Q: What does r2SCAN+D3(BJ) give for P substituting for N (site 1 of 2) in IrN2 [P21/c] (1 in 32) (remark: doubtful: the cell isn't fully relaxed)?
A: The ΔE_sub is -0.42 eV.

Q: What does HSE06 give for germanium incorporated on the silicon sublattice (Ge_Si) (5-fold site) in La2VIr4Si3 [P-4m2] (substitution level 1/9) (remark: doubtful)?
A: The total spin moment m_s of the cell is 4.715 μ_B.

Q: What does PBEsol give for La6Sn3O2 [I4/mmm]?
A: The C33 is 117.8 GPa, the C44 is 27.34 GPa, the polycrystalline Poisson's ratio ν (Hill average) is 0.294, the longitudinal sound speed in the polycrystalline material is 3.982 km/s, the transverse acoustic velocity v_T in polycrystalline form is 2.150 km/s and the elastic-constant Debye temperature T_D is 235.0 K.

Q: What does HSE06 give for a (110)-oriented Sr2RuH6 surface [Fm-3m] (8.0 Å thin film)?
A: The vertical distance between the film's topmost and bottommost nuclei is 7.536 angstrom and the shortest nearest-neighbor distance is 1.713 angstrom.

Task: estimate the WC result for a (110)-oriented Ru2RhPt surface [P4mm] (5.7 Å thin film) (remark: doubtful: it includes the strain energy of another functional's geometry).
Answer: surface energy 3.07 J/m²

Task: estimate the optB88-vdW result for Bi substituting for Te in Pb2CdSeTe2 [P-3m1] (1 in 8) (remark: doubtful: it includes the strain energy of another functional's geometry).
Answer: ΔE_sub 1.58 eV

Task: estimate the BLYP result for BaCa2Ni3Sn3Ge6 [Fmm2] (remark: doubtful: it includes the strain energy of another functional's geometry).
Answer: E_f -0.26 eV/atom

Task: estimate the PBEsol result for SrLaCuSe3 [P21/m].
Answer: lowest ω_opt(Γ) (< 0 if imaginary) 40.13 cm^-1